Computed values

Calculations on a lone H₂S molecule on free-standing monolayer 1H-MoS₂ with one Mo and its full shell of six S neighbours removed with r2SCAN+rVV10 (remark: r2SCAN+rVV10 missed its lab check on the few such cases measured; the empty opening is metastable; one such state, which may not be the lowest) yield a dissociative chemisorption energy with respect to the gas-phase reference of -3.55 eV. Calculations on one Ne atom on free-standing monolayer 1H-WS2 with a vacancy of one W and three of its S neighbours (cut from the upper face) with HSE06-D3(BJ) on r2SCAN+rVV10 geometries (remark: r2SCAN+rVV10 missed its lab check on the few such cases measured; the defect has reconstructed, with an atom moved to another site; partly strain, at r2SCAN+rVV10's lattice constant) yield a ΔE (free gas → permeation TS) of 2.74 eV and a translocation barrier from the upper-side physisorption well of 2.80 eV. Calculations on one He atom on defective freestanding ML 1H-WSe₂ (single Se vacancy in the top plane) with r2SCAN+rVV10 (remark: r2SCAN+rVV10 missed its lab check on the few such cases measured) yield a ΔE (free gas → permeation TS) of 5.10 eV, a physisorption adsorption energy at the upper-surface minimum, negative if favorable of -0.022 eV and a translocation barrier from the upper-side physisorption well of 5.12 eV.